Relaxed structures from a DFT study of an O vacancy near the interface of amorphous Al2O3 on monolayer WSe2

They can include metastable forms and reference structures, such as a clean host or a free molecule. Learned potentials proposed many of the starting structures, and made any amorphous part.

A periodic cell (Al64H8O99Se32W16), relaxed in r2SCAN+rVV10:
219
Lattice="13.1978 0 0 0 11.4296 0 0 0 19.3007" pbc="T T T"
Se 10.492 0.705 1.37
Se 3.867 0.705 1.522
Se 5.526 3.54 1.548
Se 3.863 6.385 1.537
Se 7.179 6.396 1.518
Se 2.219 9.261 1.543
Se 5.504 9.259 1.522
Se 0.572 0.656 1.622
Se 7.194 0.678 1.568
Se 2.207 3.549 1.559
Se 8.841 3.562 1.591
Se 0.563 6.42 1.561
Se 10.479 6.477 1.625
Se 8.81 9.323 1.57
Se 12.128 9.313 1.582
Se 12.069 3.602 1.657
W 10.45 2.447 3.23
W 0.578 2.609 3.246
W 3.869 2.594 3.22
W 7.17 2.603 3.221
W 2.213 5.456 3.222
W 5.534 5.453 3.205
W 8.819 5.509 3.235
W 0.602 8.308 3.231
W 3.867 8.295 3.195
W 7.121 8.287 3.191
W 10.468 8.365 3.239
W 2.286 11.15 3.229
W 5.472 11.152 3.203
W 8.979 11.286 3.206
W 11.984 11.252 3.23
W 12.128 5.538 3.273
Se 8.772 9.309 4.84
Se 0.578 0.677 4.865
Se 3.89 0.706 4.914
Se 7.175 0.672 4.853
Se 2.225 3.555 4.898
Se 5.526 3.551 4.884
Se 8.828 3.564 4.884
Se 12.091 3.561 4.889
Se 0.595 6.421 4.927
Se 3.877 6.393 4.871
Se 7.158 6.418 4.891
Se 10.454 6.475 4.911
Se 2.25 9.242 4.887
Se 5.499 9.25 4.859
Se 12.133 9.305 4.892
Se 10.474 0.718 5.039
H 1.486 8.132 7.094
H 1.631 11.141 7.127
H 9.587 6.266 7.329
Al 10.552 0.532 7.449
H 7.532 8.665 7.524
O 7.047 9.472 7.763
O 9.778 10.345 7.805
O 12.266 0.653 7.875
O 1.366 2.27 7.925
O 1.448 10.593 7.904
O 9.509 5.541 7.957
O 1.376 7.743 7.981
O 6.949 6.236 8.147
O 4.293 7.596 8.069
O 9.178 1.194 8.259
O 4.363 2.042 8.324
O 7.146 3.485 8.313
O 12.078 6.11 8.33
O 6.691 0.543 8.36
O 11.688 3.366 8.351
Al 5.402 9.026 8.425
O 12.202 9.116 8.437
Al 8.099 10.965 8.388
Al 12.946 2.261 8.496
O 4.478 4.846 8.498
Al 5.449 3.394 8.647
Al 12.893 7.511 8.647
O 4.283 10.373 8.575
Al 10.967 4.857 8.812
Al 8.001 5.05 8.803
Al 13.023 10.703 8.791
Al 5.093 0.504 8.94
Al 5.436 6.415 8.859
Al 2.684 2.109 8.955
Al 2.804 7.414 8.979
Al 8.312 2.407 9.106
Al 10.655 9.674 9.158
Al 2.524 10.36 9.357
O 9.353 3.797 9.56
O 2.372 5.945 9.826
O 5.97 8.132 9.806
O 2.8 0.583 9.896
O 11.573 10.969 10.009
Al 3.699 4.714 10.142
O 10.02 8.384 10.086
O 8.424 10.504 10.139
O 2.927 8.729 10.196
O 0.835 10.203 10.203
O 13.13 1.89 10.307
O 2.579 3.298 10.317
O 5.338 3.489 10.501
O 0.08 7.436 10.468
O 7.73 1.821 10.645
O 4.989 6.02 10.639
O 5.149 0.715 10.686
O 7.658 5.156 10.668
O 10.721 5.597 10.698
Al 11.827 0.924 11.087
Al 1.074 5.986 11.078
Al 9.271 4.536 11.238
Al 8.611 9.006 11.187
O 0.153 4.468 11.254
Al 0.138 9.044 11.32
Al 8.484 0.349 11.429
Al 1.18 2.797 11.435
Al 10.846 7.333 11.367
Al 5.781 7.691 11.465
Al 3.575 0.715 11.574
Al 6.131 1.91 11.562
Al 6.089 4.82 11.582
O 10.129 0.979 11.698
Al 3.055 8.763 11.984
O 6.967 8.913 12.043
O 10.5 3.52 12.1
Al 11.81 4.761 12.132
O 9.238 7.534 12.102
O 11.742 9.082 12.084
O 2.021 1.316 12.27
O 3.625 10.459 12.369
O 2.031 6.279 12.467
O 7.057 0.471 12.572
O 4.427 7.87 12.626
O 1.371 8.924 12.571
O 9.07 10.107 12.586
O 12.364 1.378 12.738
O 6.657 3.38 12.653
O 6.482 6.403 12.658
O 11.799 6.51 12.709
O 4.449 1.954 12.778
O 4.53 4.843 13.025
Al 10.497 2.036 13.132
O 1.825 3.574 13.08
O 8.794 5.142 13.141
Al 8.146 6.788 13.179
Al 10.657 9.796 13.338
Al 7.344 9.662 13.647
Al 2.655 5.196 13.704
Al 2.746 1.999 13.792
O 8.745 2.233 13.774
O 12.224 4.187 13.784
Al 5.023 6.532 13.8
Al 5.226 3.274 13.903
Al 7.995 3.829 13.971
Al 3.951 10.449 14.105
Al 7.519 1.022 14.164
Al 1.165 9.04 14.303
O 11.02 11.251 14.266
Al 12.727 0.693 14.358
Al 0.546 3.644 14.378
Al 11.833 7.044 14.378
O 7.915 8.051 14.401
O 10.85 8.539 14.583
O 5.587 10 14.61
O 3.307 0.525 14.813
O 3.564 6.29 14.812
O 2.87 9.188 14.843
O 0.414 10.559 14.772
O 7.967 10.885 14.814
O 6.168 1.841 14.949
O 0.886 1.942 14.866
O 11.053 2.191 14.886
O 3.66 3.234 14.911
O 6.539 4.34 14.879
O 0.208 7.709 15.004
O 1.42 4.998 15.073
Al 11.216 3.997 15.306
O 11.082 5.867 15.469
O 5.843 6.997 15.466
O 9.371 4.09 15.802
Al 10.57 0.618 15.86
Al 7.561 7.637 16.127
O 12.758 3.67 16.253
Al 4.383 6.479 16.337
Al 10.561 8.923 16.328
O 12.341 0.626 16.371
O 8.915 1.213 16.379
Al 5.758 10.154 16.405
Al 3.233 0.554 16.599
Al 6.564 4.705 16.586
Al 9.625 5.888 16.644
Al 0.252 10.612 16.629
Al 8.201 10.901 16.594
Al 6.074 1.779 16.719
Al 3.579 3.478 16.663
Al 0.837 4.856 16.731
O 9.407 7.674 16.682
Al 3.048 9.009 16.658
O 9.91 10.488 16.68
Al 0.497 2.042 16.776
O 7.756 5.949 16.818
Al 0.234 7.866 16.845
O 7.183 9.235 16.825
O 4.076 10.438 16.93
Al 8.926 2.829 17.03
O 4.771 4.816 16.973
O 12.184 9.13 16.995
O 6.577 0.161 17.089
O 1.547 0.529 17.08
O 4.322 1.904 17.132
O 1.382 9.226 17.052
O 1.9 3.445 17.204
O 7.133 3.125 17.28
O 3.787 7.672 17.358
O 0.52 6.333 17.499
O 10.331 2.746 18.052
O 10.36 5.265 18.081
H 11.803 2.28 18.302
H 10.503 3.697 18.305
O 12.809 2.113 18.389
H 10.459 5.828 18.86
H 13.111 2.615 19.164

A periodic cell (Al64H8O99Se32W16, charge +2), relaxed in HSE06+D3(BJ):
219
Lattice="13.1978 0 0 0 11.4296 0 0 0 19.3007" pbc="T T T"
Se 3.886 6.423 1.63
Se 7.194 6.431 1.643
Se 2.23 9.296 1.65
Se 5.535 9.302 1.635
Se 0.601 0.712 1.692
Se 3.887 0.726 1.653
Se 7.193 0.735 1.663
Se 10.491 0.742 1.724
Se 2.232 3.576 1.661
Se 5.544 3.572 1.664
Se 8.834 3.597 1.692
Se 12.121 3.622 1.728
Se 0.576 6.441 1.666
Se 10.486 6.466 1.704
Se 8.84 9.309 1.652
Se 12.136 9.311 1.666
W 0.596 2.636 3.338
W 3.885 2.627 3.314
W 7.191 2.631 3.333
W 2.242 5.487 3.303
W 5.536 5.489 3.299
W 8.827 5.5 3.332
W 0.586 8.343 3.313
W 3.888 8.326 3.281
W 7.181 8.341 3.288
W 10.486 8.371 3.327
W 2.256 11.198 3.318
W 5.536 11.205 3.305
W 8.808 11.191 3.33
W 12.167 11.19 3.343
W 10.478 2.672 3.358
W 12.142 5.514 3.353
Se 3.889 6.434 4.947
Se 2.26 9.274 4.945
Se 5.519 9.284 4.933
Se 0.622 0.729 4.972
Se 3.898 0.725 4.969
Se 7.165 0.723 4.977
Se 10.482 0.727 4.951
Se 2.25 3.595 4.976
Se 5.528 3.591 4.967
Se 8.815 3.608 5.003
Se 12.152 3.607 5.002
Se 0.61 6.441 4.975
Se 7.166 6.454 4.958
Se 10.478 6.472 4.98
Se 8.807 9.275 4.956
Se 12.149 9.288 4.985
H 1.46 8.293 7.184
H 1.6 11.248 7.216
Al 10.532 0.519 7.445
H 9.581 6.324 7.415
H 7.497 8.545 7.73
O 12.239 0.662 7.823
O 7.043 9.398 7.794
O 9.771 10.349 7.777
O 1.358 2.229 7.905
O 1.413 10.6 7.904
O 9.499 5.546 7.965
O 1.358 7.767 7.989
O 9.13 1.212 8.147
O 4.279 7.588 8.064
O 6.947 6.242 8.15
O 6.643 0.458 8.298
O 4.357 2.036 8.3
O 11.706 3.395 8.309
O 7.145 3.481 8.296
O 12.057 6.141 8.287
Al 5.369 9.023 8.445
O 12.177 9.13 8.443
Al 8.071 10.933 8.376
Al 12.939 2.268 8.488
O 4.483 4.836 8.477
Al 5.448 3.384 8.648
O 4.242 10.359 8.554
Al 12.874 7.525 8.661
Al 10.977 4.875 8.807
Al 7.99 5.048 8.809
Al 12.991 10.716 8.799
Al 5.061 0.485 8.919
Al 2.68 2.105 8.943
Al 5.428 6.411 8.861
Al 2.792 7.418 8.98
Al 8.333 2.419 9.077
Al 10.625 9.693 9.17
Al 2.493 10.356 9.366
O 9.366 3.791 9.546
O 2.361 5.94 9.801
O 5.934 8.117 9.81
O 2.8 0.579 9.876
O 11.543 11.014 9.973
Al 3.688 4.713 10.112
O 10.023 8.375 10.076
O 8.476 10.494 10.111
O 2.907 8.731 10.192
O 0.805 10.204 10.202
O 13.119 1.892 10.283
O 2.567 3.3 10.284
O 5.335 3.468 10.478
O 0.074 7.419 10.464
O 7.73 1.781 10.578
O 4.978 5.996 10.622
O 5.145 0.697 10.657
O 7.659 5.133 10.654
O 10.735 5.596 10.679
Al 11.822 0.941 11.083
Al 1.082 5.972 11.072
O 0.158 4.459 11.249
Al 9.287 4.545 11.221
Al 8.637 8.996 11.188
Al 0.146 9.023 11.314
Al 8.502 0.343 11.403
Al 1.184 2.794 11.42
Al 10.861 7.329 11.361
Al 6.138 1.887 11.514
Al 5.792 7.689 11.468
Al 3.579 0.707 11.556
Al 6.072 4.807 11.554
O 10.129 0.995 11.694
Al 3.064 8.753 11.979
O 6.992 8.905 12.022
O 10.506 3.528 12.088
Al 11.821 4.756 12.131
O 9.253 7.521 12.091
O 11.743 9.075 12.052
O 2.026 1.317 12.24
O 3.628 10.451 12.345
O 2.054 6.255 12.445
O 7.074 0.481 12.525
O 6.653 3.352 12.599
O 6.49 6.394 12.629
O 4.439 7.86 12.614
O 1.38 8.907 12.556
O 9.088 10.103 12.569
O 12.371 1.388 12.719
O 4.451 1.937 12.748
O 11.807 6.499 12.697
O 4.553 4.821 12.997
Al 10.508 2.051 13.126
O 1.834 3.562 13.062
O 8.789 5.129 13.113
Al 8.151 6.778 13.158
Al 10.675 9.784 13.318
Al 7.363 9.645 13.633
Al 2.669 5.178 13.684
Al 2.755 1.99 13.758
O 8.75 2.242 13.777
O 12.232 4.178 13.781
Al 5.039 6.502 13.776
Al 5.222 3.25 13.866
Al 7.943 3.805 13.853
Al 7.517 1.022 14.116
Al 3.966 10.446 14.074
O 11.048 11.237 14.238
Al 12.735 0.692 14.332
Al 1.18 9.04 14.282
Al 0.559 3.631 14.355
Al 11.853 7.033 14.363
O 7.924 8.038 14.38
O 10.876 8.529 14.555
O 5.605 9.999 14.569
O 0.428 10.558 14.746
O 3.311 0.516 14.778
O 0.888 1.934 14.85
O 6.558 4.318 14.831
O 3.59 6.263 14.788
O 2.887 9.183 14.807
O 7.977 10.899 14.778
O 6.169 1.83 14.904
O 11.069 2.178 14.874
O 3.665 3.22 14.878
O 0.23 7.704 14.978
O 1.431 4.985 15.053
Al 11.239 3.997 15.309
O 11.133 5.872 15.48
O 5.88 6.94 15.451
Al 10.59 0.592 15.823
O 9.478 4.093 15.912
Al 7.599 7.615 16.11
O 12.773 3.653 16.257
Al 4.41 6.453 16.309
Al 10.584 8.903 16.294
O 12.354 0.611 16.36
O 8.974 1.198 16.408
Al 5.784 10.159 16.356
Al 6.598 4.7 16.53
Al 3.242 0.543 16.556
Al 3.594 3.464 16.627
Al 3.072 8.995 16.611
O 9.925 10.463 16.637
Al 0.272 10.599 16.588
Al 8.223 10.898 16.551
Al 6.087 1.776 16.668
Al 0.49 2.024 16.75
Al 0.852 4.846 16.704
Al 9.684 5.872 16.682
O 9.431 7.659 16.656
O 7.8 5.926 16.825
Al 0.251 7.853 16.805
O 7.2 9.229 16.784
O 4.798 4.79 16.941
O 4.098 10.427 16.886
Al 8.954 2.813 17.048
O 12.204 9.114 16.977
O 1.404 9.21 17.016
O 6.601 0.162 17.052
O 1.558 0.525 17.064
O 4.334 1.888 17.097
O 7.149 3.112 17.238
O 1.92 3.45 17.198
O 3.791 7.648 17.313
O 0.462 6.31 17.484
O 10.237 2.783 18.23
O 10.459 5.37 18.169
H 11.784 2.302 18.327
O 12.779 2.11 18.391
H 10.434 3.735 18.415
H 11.292 5.79 18.385
H 13.115 2.64 19.123

A periodic cell (Al64H8O99Se32W16, charge +2), relaxed in HSE06+D3(BJ):
219
Lattice="13.1978 0 0 0 11.4296 0 0 0 19.3007" pbc="T T T"
Se 3.95 6.346 1.636
Se 2.288 9.221 1.646
Se 5.603 9.231 1.639
Se 0.653 0.652 1.692
Se 3.953 0.658 1.656
Se 7.264 0.669 1.686
Se 10.55 0.676 1.725
Se 2.293 3.508 1.668
Se 5.611 3.501 1.678
Se 8.896 3.52 1.73
Se 0.632 6.361 1.677
Se 7.265 6.354 1.663
Se 8.908 9.243 1.675
Se 12.192 9.243 1.68
Se 12.174 3.549 1.761
Se 10.553 6.39 1.755
W 0.662 2.567 3.349
W 3.945 2.559 3.32
W 2.304 5.416 3.312
W 5.598 5.418 3.313
W 0.648 8.27 3.316
W 3.95 8.254 3.277
W 7.243 8.269 3.299
W 2.315 11.126 3.309
W 5.598 11.132 3.311
W 7.247 2.562 3.359
W 10.539 2.575 3.389
W 8.886 5.423 3.366
W 12.212 5.438 3.383
W 10.551 8.305 3.35
W 8.89 11.131 3.352
W 12.215 11.132 3.351
Se 2.323 9.202 4.937
Se 5.571 9.21 4.932
Se 7.227 0.645 4.991
Se 10.553 0.643 5.007
Se 0.688 0.656 4.968
Se 3.954 0.652 4.969
Se 2.314 3.524 4.987
Se 5.578 3.523 4.981
Se 8.879 3.524 5.032
Se 12.218 3.521 5.025
Se 0.681 6.375 4.991
Se 3.95 6.369 4.955
Se 7.223 6.386 4.978
Se 10.544 6.402 5.003
Se 8.869 9.209 4.97
Se 12.219 9.228 4.992
H 1.598 8.127 7.138
H 1.84 11.118 7.069
H 9.583 6.327 7.437
H 7.507 8.806 7.365
O 12.435 0.667 7.681
O 7.023 9.552 7.742
O 9.797 10.191 7.805
O 1.605 10.568 7.824
Al 10.71 0.384 7.892
O 1.426 2.267 7.953
O 9.551 5.527 7.958
O 1.472 7.725 8.008
O 9.16 1.056 8.083
O 4.353 7.61 8.145
O 7.009 3.425 8.159
O 6.986 6.12 8.192
O 12.139 6.17 8.241
O 4.375 2.04 8.321
O 11.802 3.364 8.341
O 12.307 9.102 8.384
Al 8.153 10.908 8.365
O 6.817 0.686 8.499
Al 13.019 2.229 8.541
O 4.41 4.881 8.531
Al 5.445 9.017 8.506
Al 5.371 3.445 8.65
O 4.399 10.41 8.596
Al 13.137 10.707 8.604
Al 8.043 4.879 8.736
Al 11.081 4.867 8.713
Al 12.999 7.505 8.687
Al 8.037 2.148 8.812
Al 5.483 6.386 8.884
Al 5.14 0.553 8.984
Al 2.716 2.123 9.006
Al 2.86 7.42 9.062
Al 10.745 9.532 9.099
O 9.259 3.501 9.177
Al 2.599 10.394 9.344
O 11.403 11.134 9.613
O 6.114 8.117 9.827
O 2.89 0.59 9.914
O 2.381 5.978 9.917
O 0.848 10.293 10.079
O 8.375 10.504 10.126
Al 3.685 4.735 10.213
O 10.171 8.421 10.238
O 2.979 8.798 10.206
O 13.143 1.742 10.327
O 2.57 3.306 10.35
O 5.336 3.492 10.5
O 10.752 5.372 10.472
O 0.154 7.536 10.487
O 7.733 4.843 10.648
O 5.037 6.026 10.633
O 5.221 0.752 10.707
O 7.914 1.988 10.676
Al 8.986 3.579 10.895
Al 1.03 6 11.127
Al 11.946 0.587 11.204
O 0.096 4.466 11.236
Al 10.41 6.931 11.167
Al 8.503 9.023 11.198
Al 0.2 9.193 11.271
Al 8.548 0.312 11.444
Al 1.132 2.761 11.447
Al 5.806 7.715 11.491
Al 3.626 0.753 11.606
Al 6.142 1.959 11.606
Al 6.135 4.818 11.555
O 10.201 0.89 11.726
O 8.849 7.362 11.819
Al 11.658 4.7 11.995
Al 3.09 8.824 12.002
O 12.053 10.129 11.985
O 10.319 3.456 12.053
O 6.864 9.046 12.077
O 2.05 1.317 12.273
O 3.675 10.498 12.381
O 7.111 0.566 12.518
O 1.958 6.278 12.522
O 11.533 6.568 12.531
O 1.397 8.988 12.529
O 9.104 10.088 12.518
O 6.468 6.387 12.631
O 4.413 7.852 12.6
O 6.682 3.421 12.665
O 12.39 1.484 12.755
O 4.492 1.978 12.767
O 4.495 4.834 12.99
O 1.763 3.569 13.061
Al 10.534 2.006 13.154
Al 10.729 10.028 13.216
Al 8.087 6.791 13.251
O 12.118 4.254 13.697
Al 2.614 5.183 13.71
O 8.811 5.326 13.686
Al 7.233 9.694 13.7
Al 2.675 2.034 13.808
O 8.742 2.292 13.819
Al 4.988 6.497 13.764
Al 5.197 3.294 13.908
Al 7.964 3.889 14.012
Al 7.504 1.087 14.135
Al 3.928 10.507 14.122
Al 11.75 7.059 14.229
Al 0.446 3.683 14.319
O 10.877 8.646 14.347
Al 1.134 9.094 14.254
O 10.965 11.41 14.251
Al 12.722 0.756 14.36
O 7.873 8.136 14.364
O 5.556 10.051 14.631
O 0.383 10.611 14.738
O 3.272 0.575 14.808
O 3.549 6.27 14.803
O 2.842 9.229 14.8
O 7.942 10.954 14.773
O 6.139 1.84 14.935
O 0.864 1.994 14.861
O 11.043 2.269 14.902
O 3.615 3.267 14.889
O 6.465 4.306 14.912
O 0.145 7.737 14.861
O 1.356 5.01 15.022
Al 11.168 4.075 15.28
O 11.104 5.944 15.436
O 5.841 6.989 15.404
Al 10.553 0.689 15.863
O 9.448 4.117 15.988
Al 7.547 7.661 16.083
Al 10.54 8.963 16.133
O 12.721 3.714 16.209
Al 4.388 6.508 16.304
O 12.323 0.664 16.363
Al 5.73 10.191 16.427
O 8.94 1.251 16.477
O 9.4 7.71 16.524
Al 3.201 0.602 16.588
Al 3.554 3.521 16.642
Al 6.55 4.735 16.596
Al 9.618 5.92 16.614
Al 3.018 9.04 16.609
O 9.893 10.504 16.581
Al 0.225 10.636 16.575
Al 8.189 10.939 16.551
Al 6.061 1.815 16.699
Al 0.802 4.893 16.678
Al 0.174 7.872 16.705
Al 0.463 2.087 16.751
O 7.729 5.996 16.834
O 7.165 9.267 16.793
O 12.142 9.147 16.864
O 4.036 10.48 16.911
O 4.748 4.853 16.981
O 1.337 9.227 16.966
O 6.567 0.195 17.088
O 1.513 0.566 17.07
O 4.301 1.946 17.116
Al 8.93 2.864 17.141
O 1.87 3.496 17.189
O 7.115 3.15 17.302
O 3.824 7.739 17.298
O 0.508 6.381 17.429
O 10.347 5.417 18.115
H 11.763 2.372 18.343
O 10.245 2.829 18.29
O 12.764 2.181 18.384
H 10.425 3.791 18.445
H 10.574 6.058 18.786
H 13.112 2.696 19.121

A periodic cell (Al64H8O99Se32W16, charge +1, net moment 1 μB), relaxed in HSE06+D3(BJ):
219
Lattice="13.1978 0 0 0 11.4296 0 0 0 19.3007" pbc="T T T"
Se 3.916 0.726 1.631
Se 7.227 0.734 1.648
Se 2.259 3.574 1.64
Se 5.573 3.57 1.645
Se 0.598 6.433 1.648
Se 3.915 6.416 1.609
Se 7.226 6.425 1.628
Se 2.256 9.293 1.621
Se 5.566 9.3 1.611
Se 8.873 9.307 1.637
Se 12.158 9.311 1.649
Se 0.621 0.718 1.666
Se 10.518 0.74 1.683
Se 8.863 3.589 1.681
Se 12.146 3.615 1.716
Se 10.513 6.458 1.685
W 0.627 2.635 3.318
W 3.912 2.627 3.295
W 7.216 2.629 3.317
W 10.505 2.642 3.342
W 2.27 5.482 3.283
W 5.565 5.485 3.282
W 8.859 5.494 3.319
W 12.163 5.509 3.338
W 0.613 8.342 3.287
W 3.916 8.325 3.253
W 7.209 8.339 3.268
W 10.513 8.362 3.311
W 2.28 11.194 3.288
W 5.566 11.201 3.282
W 8.857 11.199 3.312
W 12.175 11.203 3.32
Se 0.647 0.723 4.943
Se 3.924 0.72 4.944
Se 3.917 6.435 4.925
Se 7.196 6.453 4.94
Se 2.288 9.27 4.916
Se 5.544 9.281 4.908
Se 8.836 9.28 4.935
Se 7.2 0.716 4.956
Se 10.51 0.72 4.971
Se 2.278 3.592 4.959
Se 5.554 3.588 4.951
Se 8.848 3.593 4.986
Se 12.175 3.592 4.983
Se 0.636 6.441 4.951
Se 10.504 6.467 4.97
Se 12.175 9.296 4.958
H 1.465 8.076 7.111
H 1.725 11.119 7.113
H 9.563 6.255 7.391
O 12.381 0.661 7.681
H 7.455 8.588 7.669
O 9.724 10.322 7.747
O 6.981 9.424 7.785
Al 10.643 0.471 7.929
O 1.418 2.299 7.918
O 1.49 10.557 7.858
O 9.475 5.49 7.957
O 1.348 7.684 7.986
O 6.901 6.184 8.15
O 4.245 7.569 8.094
O 9.125 1.186 8.213
O 6.644 0.51 8.325
O 11.67 3.298 8.346
O 7.1 3.448 8.317
O 12.044 6.057 8.338
O 4.316 1.997 8.38
Al 12.989 2.249 8.447
O 12.169 9.047 8.37
Al 8.054 10.943 8.365
O 4.423 4.798 8.515
Al 5.338 8.999 8.473
O 4.242 10.363 8.617
Al 13.014 10.651 8.627
Al 5.405 3.359 8.681
Al 12.875 7.446 8.673
Al 10.933 4.795 8.831
Al 7.963 5.013 8.82
Al 5.392 6.371 8.874
Al 5.078 0.476 8.973
Al 2.648 2.076 9.044
Al 2.761 7.386 9.017
Al 10.594 9.546 9.048
Al 8.287 2.389 9.097
Al 2.477 10.346 9.384
O 9.337 3.757 9.546
O 11.376 11.11 9.622
O 2.331 5.912 9.847
O 5.935 8.074 9.809
O 2.719 0.553 10.006
O 9.907 8.309 9.982
O 0.728 10.176 10.089
O 8.391 10.496 10.099
O 13.163 1.824 10.234
Al 3.645 4.676 10.17
O 2.879 8.724 10.205
O 2.512 3.255 10.398
O 5.302 3.44 10.508
O 0.089 7.442 10.458
O 7.748 1.776 10.625
O 4.947 5.971 10.637
O 5.111 0.685 10.713
O 7.624 5.075 10.663
O 10.67 5.558 10.682
Al 11.93 0.789 11.098
Al 1.034 5.995 11.104
Al 8.544 8.989 11.135
O 0.085 4.485 11.246
Al 9.252 4.477 11.245
Al 10.759 7.319 11.326
Al 0.065 9.096 11.308
Al 8.54 0.314 11.427
Al 0.992 2.86 11.439
Al 6.164 1.857 11.527
Al 5.756 7.664 11.473
Al 3.546 0.66 11.642
O 10.221 0.932 11.645
Al 6.048 4.782 11.574
O 11.592 9.031 11.884
O 9.145 7.509 12.021
Al 3.031 8.723 11.993
O 6.913 8.915 12.014
O 10.465 3.488 12.14
Al 11.74 4.751 12.152
O 3.619 10.41 12.38
O 7.054 0.469 12.53
O 1.884 1.075 12.517
O 2.022 6.242 12.473
O 1.337 8.906 12.526
O 9.026 10.104 12.506
O 12.489 1.712 12.649
O 6.62 3.321 12.624
O 6.457 6.377 12.63
O 4.4 7.824 12.614
O 11.731 6.519 12.66
O 4.322 1.935 12.774
O 1.805 3.5 13.042
O 4.528 4.804 13.003
O 8.761 5.127 13.109
Al 10.585 1.92 13.194
Al 8.116 6.766 13.15
Al 10.668 9.922 13.208
Al 0.398 0.616 13.539
Al 7.33 9.649 13.611
O 8.74 2.212 13.747
Al 2.657 5.155 13.696
O 12.234 4.276 13.796
Al 5.021 6.495 13.79
Al 2.786 2.022 13.857
Al 5.226 3.255 13.893
Al 7.975 3.786 13.886
O 10.831 0.03 14.041
Al 7.513 1.019 14.118
Al 3.959 10.426 14.11
Al 11.809 7.075 14.311
Al 1.182 9.005 14.263
Al 0.514 3.611 14.369
O 7.901 8.043 14.352
O 10.9 8.638 14.45
O 5.585 9.979 14.587
O 0.48 10.586 14.642
O 3.337 0.505 14.827
O 0.961 1.91 14.825
O 6.569 4.329 14.835
O 3.585 6.237 14.807
O 2.883 9.148 14.795
O 7.925 10.885 14.766
O 6.151 1.834 14.899
O 10.997 2.31 14.943
O 3.685 3.247 14.923
O 0.206 7.694 14.926
O 1.432 4.959 15.024
Al 11.218 4.052 15.292
O 5.862 6.973 15.436
O 11.103 5.93 15.459
Al 10.655 0.656 15.714
O 9.414 4.167 15.88
Al 7.579 7.647 16.09
O 12.825 3.634 16.209
Al 10.563 8.941 16.196
Al 4.416 6.462 16.322
O 8.97 1.213 16.363
Al 5.784 10.172 16.369
O 12.27 0.554 16.503
Al 6.631 4.711 16.538
O 9.933 10.492 16.54
Al 0.21 10.611 16.505
Al 8.244 10.933 16.516
Al 3.23 0.558 16.601
Al 0.303 1.894 16.649
O 9.417 7.698 16.576
Al 3.05 8.997 16.611
Al 6.094 1.786 16.67
Al 3.638 3.512 16.686
Al 0.906 4.848 16.698
Al 9.658 5.921 16.66
Al 0.213 7.847 16.752
O 7.193 9.24 16.794
O 7.78 5.979 16.85
O 12.177 9.105 16.89
O 1.364 9.216 16.938
O 4.083 10.424 16.905
O 1.525 0.532 17.027
Al 8.976 2.824 16.992
O 4.858 4.823 16.965
O 6.606 0.175 17.051
O 4.344 1.901 17.122
O 7.165 3.117 17.229
O 2.038 3.642 17.308
O 3.757 7.646 17.317
O 0.409 6.309 17.438
O 10.48 5.44 18.131
O 10.24 2.844 18.192
H 11.362 5.799 18.246
H 11.812 2.358 18.348
O 12.807 2.176 18.38
H 10.42 3.797 18.379
H 0.002 2.824 18.975
